First-principles data

* Mo2N (I41/amd), Pt migration by the interstitial mechanism: PBEsol on r²SCAN geometries (remark: not checked against measurements; the host's order may not be its lowest; the perfect host can distort, which makes this less sure; a lower, disordered structure isn't counted) migration barrier (in all three dimensions) 2.45 eV, solution energy at the highest saddle (against bulk Pt) 6.85 eV
* diffusion of the pair of substitutional W and a vacancy on Si sites along the (113) twin boundary in C54 TiSi2, with a the shortest axis and c the longest: r2SCAN meta-GGA (remark: not checked against measurements; a lower path may exist) migration barrier (along [1-10]) 1.30 eV, migration barrier in the easiest direction minus the bulk's 0.34 eV, migration barrier in the easiest direction minus the bulk's, plus the segregation energy -2.96 eV